| compound | space group | system | functional | remark | change in unrelaxed cleavage energy per Sn atom with respect to the pristine crystal [eV] | ideal cleavage strength (rigid separation, estimated at the opening where the r2SCAN stress peaks) [GPa] | relative shift of the maximum traction from the pure-crystal value, estimated at the opening of maximum traction in r2SCAN [%] |
|---|---|---|---|---|---|---|---|
| Rh | Fm-3m | cleavage fracture on a (111) plane decorated with Sn_Rh substitutional defects, 4.0 Sn atoms/nm² (1 per 4 primitive surface cells), charge-neutral supercell, cleaved between atomic layers 2.19 Å apart | r2SCAN+rVV10 on r2SCAN geometries | not checked against measurements | -1.05 | 32.4 | -12.7 |
| Ru | P63/mmc | cleavage through a sheet of Sn on Ru sites in the (0001) plane, 3.95 Sn per nm² or 1 per 4 primitive cells of the plane, neutral cell, cut between atomic planes 2.13 Å apart | r2SCAN+rVV10 on r2SCAN geometries | not checked against measurements; r2SCAN probably overstates the clean faces' magnetism | -2.01 | 35.3 | -16.0 |